First-principles data

PbYCuS3 [Pnma] (face: (0 1 3)) was studied in r²SCAN, where its area fraction of {013} facets in the Wulff shape equals 24 %.